Compound, Symmetry, Case, Theory, Remark, Result
Ge₃As₄, "I-43d, #220", -, r2SCAN, -, volume 23.2 Å3/atom
CuMnO₂, "C2/m, #12", +0.75% uniaxial deformation along [010], PBEsol, -, longest O bond length in the first coordination shell 1.934 Å
Hf₃SnO₈, "P-4m2, #115", -, PBEsol, without LO-TO splitting, highest Γ-point phonon frequency 682 cm⁻¹
Al3NiN, Pm-3m, -, RPBE, -, formation energy per atom -0.14 eV per atom
BiAlO₃, "I4/mcm, #140", 16 GPa, HSE06@PBE, -, calculated bandgap 2.70 eV
MoO₂, "Fd-3m, #227", -, rev-vdW-DF2, -, electronic density of states near the Fermi level (within about 0.4 eV) 0.635 states/eV per atom
FeRu, P4/mmm, +1% uniaxial strain along [100], PBE+D2, doubtful, electronic density of states near the Fermi level (within about 0.2 eV) 1.334 states/eV per atom; ⟨v_F⟩ 4.476 10⁵ m/s; strain energy per atom 1.724 meV atom⁻¹; applied uniaxial stress (σ > 0 for tension) 4.801 GPa
TiGeO₄, "Cmmm, #65", under biaxial strain of -1% in the (100) plane, PBE, doubtful, mean electronic dielectric constant ε_∞ 5.948
ordered W₀.₅Mo₀.₅Se₂, "Pmma, #51", -, optB88-vdW, -, formation energy per atom -0.59 eV per atom
ordered PbSe₀.₅S₀.₅, "P-4m2, #115", -, r2SCAN, -, density 5.746 g cm⁻³; mean NN distance 2.886 Å; lattice parameter a 4.772 Å; lattice parameter c 6.669 Å; avg. NN distance at the Pb site (4 neighbors) 2.912 Å
HfSi2, P6/mmm, -, r2SCAN, -, electronic density of states near the Fermi level (within about 0.2 eV) 0.501 states/eV per atom; ⟨v_F⟩ 7.962 10⁵ m/s
VTaCSi, "R3m, #160", under biaxial strain of +2.4% in the (0001) plane, PBE, -, (0001) out-of-plane strain -2.687 %
Fe₂Co₃Ni₃, "P-4m2, #115", shear strain of +3% between the [110] and [001] directions, PBEsol, -, electronic density of states near the Fermi level (within about 0.2 eV) 0.760 states/eV per atom; spin polarization P close to the Fermi level -54.49 %; maximum site-projected spin moment 2.679 Bohr magnetons; strain energy per atom 5.098 meV atom⁻¹; shear component of the stress tensor 5.094 GPa
HfZrTiTe₆, "P3m1, #156", under biaxial strain of -0.75% in the (0001) plane, PBE+D3(BJ), -, lattice parameter a 3.787 Å; lattice parameter c 19.54 Å; density 7.413 g cm⁻³; mean NN distance 2.832 Å; minimum first-shell coordination distance d_min of Hf 2.855 Å; longest Hf bond length in the first coordination shell 2.856 Å
Mo₃VS₈, "P-6m2, #187", -, PBEsol, doubtful: it includes the strain energy of another functional's geometry, formation energy per atom -1.15 eV per atom
Tl3AsSe2S, Cm, +1.5% biaxial strain in the (001) plane, PBEsol, -, lattice parameter a 7.381 Å; b lattice parameter 9.729 Å; lattice parameter c 6.053 Å; density 7.593 g cm⁻³; mean NN distance 2.648 Å; minimum first-shell coordination distance d_min of As 2.251 Å